otherwise H-passivated Si(001)-2×1 surface, reaction Cl* + H* → HCl(g) (recombinative desorption; both atoms leave one Ge atom) with both atoms from the first of two neighbouring top atoms that aren't dimerised (GeH-Cl and GeH-H), 2.36 nm² surface cell
functional: transition-state theory on ωB97M-V//r2SCAN+rVV10 with a CCSD(T) cluster correction
remark: r2SCAN+rVV10 missed its lab check on barriers
lg(k/s⁻¹) at 400 °C: -1.9
lg(k/s⁻¹) at 600 °C: 1.7
lg(k/s⁻¹) at 800 °C: 4.0
lg(k/s⁻¹) at 1000 °C: 5.6

amorphous SiO₂ with a surface OH concentration of 4.1 per nm², reaction O-H* + SiMe3(OEt) → O-SiMe3* + EtOH (first ligand exchange), 1.45 nm² surface cell
functional: transition-state theory on RPBE//r2SCAN+rVV10
remark: r2SCAN+rVV10 missed its lab check on barriers; one patch of a glass that a learned potential made
log10 of the rate constant in s⁻¹ from the adsorbed state at 100 °C: -11.5

otherwise bare Si(001)-2×1 surface with rebonded SB-type steps, reaction H* + H* → H2(g) (recombinative desorption) at two neighbouring rebonded atoms at a step's foot (Si-H and Ge-H), 4.73 nm² surface cell
functional: transition-state theory on rev-vdW-DF2//r2SCAN+rVV10
remark: r2SCAN+rVV10 missed its lab check on barriers; a structure isn't fully relaxed; the steps were kept buckled, though a level form with spins is lower in some methods
lg(k/s⁻¹) at 400 °C: 2.0
lg(k/s⁻¹) at 600 °C: 4.6
lg(k/s⁻¹) at 800 °C: 6.3
lg(k/s⁻¹) at 1000 °C: 7.4